α-quartz SiO2(0001) with 9.7 geminal silanols per nm², after adsorbing 1.4 HF per nm², 1.44 nm² cell by r2SCAN+rVV10 (remark: from a provisional projection) => mean F-Si ICOHP for added F bonded to 1 Si -8.92 eV, mean F-Si bond order (ICOBI) for added F bonded to 1 Si 0.65
silicon-I, Mn_Si, charge 0, spin 3/2, about C3v symmetry, nucleus: Si with 4 Si at 2.34 to 2.36 Å, 5.92 Å from the atom with the most spin, mean of 3 alike by PBEsol on HSE06 geometries (remark: may be spin-contaminated) => integrated spin magnetization in the atom's Voronoi volume 0.013 electrons
a-Si₃N₄ with 4.3 NH₂/nm² and 4.3 NH/nm², (cyclopentadienyl)tris(dimethylamido)hafnium adsorbed on a full inhibitor layer of 2,2,6,6-tetramethyl-3,5-heptanedione (enol) (bound by Hthd + NH2* → C11H19O2* + NH3; 1.7 per nm²), less one molecule per cell,, surface cell area 1.16 nm² by HSE06-D3(BJ)//r2SCAN+rVV10 (remark: not checked against measurements; one patch of a glass that a learned potential made; the reference layer relaxed to a lower form; the slab has a lower form) => E_ads of the molecule (negative = bound) -0.98 eV
Re(0001) with 5.7 Cl per nm² on its terrace, etch step *ReCl3 + *Cl → ReCl4(g) (the Re is an adatom, and takes Cl from the terrace), 1.05 nm² cell by r2SCAN+rVV10 (remark: not checked against measurements; the open-shell product is less sure) => ΔE_rxn (to separated products) 4.59 eV, E_des of the gaseous product 4.60 eV, desorption energy of the gaseous product from its lowest adsorbed form found 4.98 eV
Ge(100) (2×1) reconstructed surface with every dimer atom capped by one H, reaction GeCl4 → GeCl3* + Cl*, surface cell area 1.28 nm² by HSE06-D3(BJ)//r2SCAN+rVV10 (remark: not checked against measurements) => reaction energy to the adsorbed products, relative to the separated reactants -0.93 eV
H monomer on Mo(110) by transition-state theory on r2SCAN+rVV10 (remark: this method missed its lab check on barriers; only a scale, as the barrier is under 3 kT) => hopping rate per path in the easiest direction at 250 °C 1.4e+12 s⁻¹, hopping rate per path in the easiest direction at 400 °C 2.4e+12 s⁻¹
a rearranged form of bare β-Ga2O3(010), after adsorbing 15.3 HF per nm², 1.37 nm² cell by r2SCAN+rVV10 (remark: a rebuilt layer, which a real surface needn't reach) => Q_Bader (mean) of added F bound to 2 Ga -0.76 e, average F-Ga distance for added F with 2 bonded Ga neighbors 1.937 Å
ZnO (P63mc) with F on 6.25% of the O sites (2.6×10²¹ cm⁻³), periodic array of neutral dopants, at the undoped r2SCAN lattice, no spin-orbit coupling by DFT (r2SCAN) (remark: the same calculation in HSE06 missed its lab check) => theoretical doping-induced band gap change between the host-like band edges -0.181 eV
interstitial N in the Ru(101̄0) subsurface, energetically most favourable site up to 2.15 Å into the slab, at 1.4 N atoms per square nanometre by r2SCAN+rVV10 on rescaled rev-vdW-DF2 geometries (remark: the same calculation in rev-vdW-DF2 missed its lab check on pure metals) => reaction energy ΔE for NH₃(g) → absorbed N + 3/2 H₂(g) (ΔE < 0 exothermic) 1.83 eV, ΔE vs. N(ads) 1.64 eV
non-resonant production of the fragment ion pair Pd⁺ + OH⁻ by electron impact on gaseous Pd(OH) by PBE0-D3(BJ)//ωB97X-D3(BJ) (remark: not checked against measurements) => thermodynamic threshold energy at 0 K 9.01 eV
NiAl(110) with 4.3 Cl per nm² on its terrace, etch step *AlCl + *Cl → AlCl2(g) (the Al is an adatom, and takes Cl from the terrace), 0.92 nm² cell by rev-vdW-DF2//r2SCAN+rVV10 (remark: not checked against measurements; the open-shell product is less sure) => ΔE_rxn (to separated products) 2.63 eV, E_des of the gaseous product 3.10 eV
hafnium oxide [Pca2₁, #29], Siᵢ, in the lowest-lying minimum on its diffusion path by DFT (r2SCAN) (remark: a rival form or path lies close; not checked against measurements) => relaxation volume of the defect with charge 0 13.0 Å^3
Rh [Fm-3m], free-standing 0.95 nm thick (100) film, 5 atomic layers by DFT (r2SCAN) (remark: not checked against measurements) => energy per atom relative to the bulk crystal at 0 K 0.474 eV per atom, surface excess energy based on nominal area at 0 K 2.62 J m-2
amorphous multicomponent oxide with In, Ga and Zn cations in a mole ratio of 3:1:2, O atom (bonded to 2 In, 1 Ga and 1 Zn; 2.51 Å from the defect) at an O vacancy (charge 0; the missing O was bonded to 3 In and 1 Zn; nearest metals Zn at 1.5 Å, In at 2.0 Å, In at 2.4 Å, In at 2.7 Å and In at 3.4 Å) by DFT (r2SCAN) (remark: such values missed their lab check; a learned potential made the glass; includes a lasting rearrangement of the glass) => C_Q (e²qQ/h) of ¹⁷O 3.42 MHz, η (EFG) 0.60
4H-silicon carbide, (V_Si + Hᵢ) complex, 4H, charge state 0, S = 3/2, hexagonal Si site, approximately C_3v symmetry by DD-PBE0 on HSE06 geometries (remark: such values missed their lab check; a state with opposed spins is lower; not HSE06's ground state; not corrected for spin contamination) => spin-spin contribution to the zero-field splitting D 1310 MHz, magnitude of the zero-field splitting parameter E (spin-spin contribution only) 0.00 MHz
dissociation of NiO(acac)* into Ni(acac)* and O* on Ni(111), acac: acetylacetonate by r2SCAN+rVV10//rev-vdW-DF2 (remark: this method puts whole depositions too far uphill) => ΔE of reaction with adsorbates at infinite separation 0.21 eV